Q: What does HSE06 give for a substitutional Ta impurity at the Hf site in ordered Hf0.5Zr0.5O2 (space group Pc) (M_tot = 1 μ_B at q = 0, M_tot = 2 μ_B at q = -1) (remark: the host also self-traps holes; such values missed their lab check)?
A: The photoluminescence linewidth at 0 K for recombination of a valence-band hole with the defect in charge state -1 is 0.53 eV.

Task: estimate the r2SCAN result for an interstitial Ta atom in sapphire (Al2O3) (total spin moment of 0 μB in the +3 charge state and 1 μB in the +2 charge state, with a metastable structure in the +2 charge state) (remark: one charge is never the lowest (negative U); it has rearranged away from the named sites; such values missed their lab check).
Answer: full width at half maximum of the emission band at 0 K for electron capture at charge +3 0.65 eV and photoluminescence linewidth at 0 K for recombination of a valence-band hole with the defect in charge state +2 0.68 eV

Task: estimate the DD-r2SCAN result for a substitutional C impurity at the O site neighboring a substitutional Sn impurity at the Hf site in monoclinic HfO2 (on O bonded to 3 Hf at 2.08 Å on average, magnetization 1 μB per cell at charge +3 and 0 μB per cell at charge +2) (remark: it has rearranged away from the named sites; one charge is never the lowest (negative U); the host also self-traps holes; such values missed their lab check).
Answer: photoluminescence linewidth at 0 K for recombination of a valence-band hole with the defect in charge state +2 0.54 eV